Simulation summary

WC gives TiPd₂Au₄ (C2/m, No. 12) a density of states within about 0.2 eV of the Fermi energy of 0.521 states/eV per atom.
rev-vdW-DF2 gives TiPt₂SSe₅ (P3m1, No. 156) (+2% biaxial strain in the (0001) plane) a density of states within about 0.2 eV of the Fermi energy of 0.279 states/eV per atom, a strain energy per atom of 7.601 meV atom⁻¹ and a mean in-plane stress (negative in compression) of 2.914 GPa.
r2SCAN gives AgCu₂F₄ (P4̄2m, No. 111) (at 1 GPa) a density of states within about 0.2 eV of the Fermi energy of 0.479 states/eV per atom, a spin polarisation near the Fermi level of -100 % and a maximum local spin moment of 0.428 μB.
SCAN+rVV10 gives La₂MnPd₃P₄ (P4̄m2, No. 115) (remark: not the ground state) a density of states within about 0.2 eV of the Fermi energy of 0.287 states/eV per atom, a spin polarisation near the Fermi level of -0.14 % and a maximum local spin moment of 3.900 μB.